According to transition-state theory on r2SCAN+rVV10, the reaction Ru(C6H6)(chd) → Ru(C6H6)* + chd (Ru(C6H6)(chd) = (benzene)(1,3-cyclohexadiene)ruthenium) at a full inhibitor layer of (dimethylamino)trimethylsilane (bound by SiMe3(NMe2) + H* → SiC3H9* + C2H7N; 2.8 per nm²) on a-SiO$_2$ with a surface OH coverage of 4.1 per nm² (1.45 nm² periodic slab, gas held at 10 Pa) (remark: not checked against measurements; a higher saddle may lie on the way; from a constrained structure, not a true saddle; one patch of a glass that a learned potential made; the constraint may raise the top; the slab has a lower form; the true top may be higher; with estimated vibrations) has a Arrhenius activation energy of the reaction from the adsorbed state (250 °C) of 4.49 eV, a log10 of the prefactor of the reaction from the adsorbed state in s⁻¹ (250 °C) of 12.8, a log10 of the rate constant of the reaction from the adsorbed state in s⁻¹ (250 °C) of -30.4 and a log10 of the reaction probability per collision (250 °C) of -43.3. At the r2SCAN ΔSCF level, a Ga atom (neighbours O at 1.81, 1.90, 1.93, 1.97 and 2.12 Å; nearest metal Ga at 2.86 Å) in amorphous InGaZnO$_4$ cooled from the melt at 270 K/ps (pristine structure from quench run 5) (remark: not checked against measurements; a learned potential made the glass) shows a core-level Ga 2p binding-energy shift (relative to its element's mean in the defect-free film) of -0.35 eV.